{"formula": "Co4Pd2Pt", "sg": "Cmmm", "xc": "HSE06 hybrid DFT", "calculated band gap [eV]": 0.0}
{"formula": "NpCo₂Ag₂S₆", "sg": "No. 12", "xc": "HSE06 hybrid DFT", "calculated band gap [eV]": 1.1}
{"formula": "Rb2CuNi3F12", "sg": "R-3m", "xc": "HSE06 hybrid DFT", "calculated band gap [eV]": 0.0}
{"formula": "YBaBr₅", "sg": "No. 15", "xc": "HSE06 hybrid DFT", "calculated band gap [eV]": 4.6}
{"formula": "C9H8AgN5O3S2", "sg": "P21", "xc": "HSE06 hybrid DFT", "calculated band gap [eV]": 3.9}
{"formula": "YbCN2", "sg": "Pnma", "xc": "HSE06 hybrid DFT", "calculated band gap [eV]": 2.4}
{"formula": "LiAg4Cl7", "sg": "Cm", "xc": "HSE06 hybrid DFT", "calculated band gap [eV]": 0.0}
{"formula": "FeBe₂F₆", "sg": "No. 15", "xc": "r²SCAN+U", "calculated band gap [eV]": 3.4}
{"formula": "LaTe2", "sg": "Immm", "xc": "r²SCAN+rVV10", "calculated band gap [eV]": 0.1}
{"formula": "FeNi2Zn", "sg": "Pmmm", "xc": "r2SCAN meta-GGA", "calculated band gap [eV]": 0.0}
{"formula": "PdCdCuO₄", "sg": "No. 74", "xc": "r2SCAN meta-GGA", "calculated band gap [eV]": 0.5}
{"formula": "PtHfSb", "sg": "No. 62", "xc": "HSE06 hybrid DFT", "calculated band gap [eV]": 0.0}
{"formula": "C₁₉H₁₈O₃", "sg": "No. 2", "xc": "HSE06 hybrid DFT", "calculated band gap [eV]": 4.0}
{"formula": "SrGaSnH", "sg": "P3m1", "xc": "HSE06 hybrid DFT", "calculated band gap [eV]": 0.9}
{"formula": "Ca₆Te₅", "sg": "No. 12", "xc": "HSE06 hybrid DFT", "calculated band gap [eV]": 0.8}
{"formula": "HfYSr₂O₆", "sg": "No. 14", "xc": "HSE06 hybrid DFT", "calculated band gap [eV]": 0.0}